Compound  Symmetry  Functional  Remark  Formation enthalpy [eV atom⁻¹]
Sn4STe3  Pm  optB88-vdW  -  -0.38
GaAlCO  P3m1, no. 156  LAK  doubtful: it includes the strain energy of another functional's geometry  -0.98
K2CdF2Br2  P4/mmm  PBEsol+D3  doubtful: it includes the strain energy of another functional's geometry  -2.07
La₂Cl₃Br₃  P6̄, no. 174  PBEsol  -  -2.35
Mg2STe  P3m1  SevenNet-0 (machine-learned potential)  -  -1.10
CdPbO₂  P4mm, no. 99  r2SCAN+rVV10  -  -1.05
CaSnS₂  Cmmm, no. 65  r²SCAN  -  -1.44
Nb₃WSi₂  C2, no. 5  PET-MAD-S 1.6 (machine-learned potential)  -  -0.51
PbCdSeTe  R3m, no. 160  PET-MAD-S 1.6 (machine-learned potential)  -  -0.56
Sn₂Ge₂SeS₂Te  P1, no. 1  r²SCAN  doubtful: it includes the strain energy of another functional's geometry  -0.24
Zr₁₀AlIn₆Sn  P3̄1m, no. 162  r²SCAN  -  -0.42
Hf₂ZrTiO₈  Amm2, no. 38  MACE-MPA-0 (machine-learned potential)  -  -3.46